PBE0-D3(BJ)//ωB97X-D3(BJ) predicts that gaseous Zn(OEt)2 (name: diethoxozinc) (remark: not checked against measurements) has a vertical IE of 9.08 eV, an adiabatic ionisation energy of 8.83 eV, an adiabatic EA of 0.45 eV and a vertical photodetachment energy of the anion of 1.76 eV. rev-vdW-DF2 predicts that *CCCH$_{2}$CH(O)O → *CCCH$_{2}$CHO + *O over W(110) (remark: this method missed its lab check) has an activation barrier relative to the adsorbed reactant of 0.52 eV. DFT-HSE06 predicts that a N$_\text{Al}$ center in aluminum nitride (AlN) (M$_{tot}$ = 0 μ_B at q = +2, M$_{tot}$ = 1 μ_B at q = +1) has a mass-weighted atomic displacement between the relaxed +2 and +1 charge states of 3.47 amu^½ Å and a max. atomic displacement, +2/+1 of 0.54 angstrom. HSE06 on r²SCAN+rVV10 geometries gives substitutionally doped 2H-WS$_{2}$ (P63/mmc, Ta on W, site fraction 12.5%, N_Ta = 2.3×10²¹ cm⁻³) (layered bulk, neutral dopants in a periodic supercell, undoped r2SCAN+rVV10 lattice parameters, without SOC) (remark: this method missed its lab check) an optical hole mass with E$_{F}$ shifted rigidly in the undoped host bands to give the same hole count of 0.779 m_0 and a bare plasma energy for the same number of holes in the rigid bands of the undoped host of 2.02 eV.